Calculated properties

trigonal ordered Cs1.5Rb0.5NaAs [No. 156] / MS-B86bl / electron effective mass m*: 0.18 m0
MgMn2O8 [P-3m1], sheet, 2 layers / r2SCAN+D3(BJ) (remark: doubtful) / electron effective mass m*: 3.83 m0
tetragonal PdRbCsH4 [No. 118] / SCAN / electron effective mass m*: 1.06 m0
monoclinic ZrBrCl [No. 11], atomically thin sheet, 1L / mBEEF (remark: doubtful) / electron effective mass m*: 0.63 m0
triclinic ordered Mo1.5W0.5OsTe4 [No. 1] / mBEEF / electron effective mass m*: 0.75 m0
monoclinic BiSeI [No. 11] / r2SCAN+D3(BJ) / electron effective mass m*: 0.26 m0
tetragonal Sc2YN3 [No. 129] / MS-PBEl (remark: doubtful) / electron effective mass m*: 0.22 m0
CsLiCdO2 [P-1] / SCAN+rVV10 / electron effective mass m*: 0.35 m0
monoclinic CdPbBr2I2 [No. 12], atomically thin sheet, thickness of 3 layers / HSE06+D3(BJ) (remark: doubtful) / electron effective mass m*: 0.36 m0
trigonal RhSrO6I [No. 149] / HISS+SOC / electron effective mass m*: 0.79 m0
orthorhombic CuScSrSeTe2 [No. 63] / r2SCAN-L / electron effective mass m*: 0.58 m0
orthorhombic Ag2GeS2Te [No. 36] / DFT (PBEsol) / electron effective mass m*: 0.07 m0